Mo bicrystal (bcc) with O interstitial at its asymmetric Σ27 (1 -4 1)/(-11 -4 5) boundary, 35.4°, MLIP stability rank 3/87 (rank 1 most stable), solute coverage 0.79 atoms/nm²; r2SCAN; nearest-neighbor O-Mo distance (shortest) 2.01 angstrom; Q_Bader of solute O -1.22 e; O solute Voronoi volume 12.2 Å³